DFT results

crystal	symmetry	case	method	average Mössbauer isomer shift with respect to α-iron [mm/s]
triclinic C16H8Fe3N2O9S2	P-1, triclinic	Fe-57 Mossbauer data	r2SCAN+rVV10	-0.20
monoclinic Fe5Li4Sb3O16	Cm, monoclinic	Fe-57 Mossbauer data	r²SCAN	0.70